## gaseous Ga(N(CH3)2)F2
ωB97X-D3(BJ) results
electric dipole magnitude: 3.30 D

## Mo(110)/w-Al0.67Sc0.33N(0001)/Mo(110) capacitor in short circuit, 6-cation-plane alloy film, zigzag-chain minority-cation order, Mo (bcc) strained to match, abrupt contacts, single-domain state
RPBE on r²SCAN+rVV10 geometries results
remark: the same calculation in HSE06 missed its lab check; the film is so thin that its interfaces distort its middle
electron injection barrier at the electrode from which the polarization points away: 0.78 eV
electron injection barrier at the electrode to which the polarization points: 1.26 eV
hole barrier height for polarization directed away from the interface: 2.15 eV
depth of the valence-band maximum below the electrode Fermi level (P toward the interface): 1.67 eV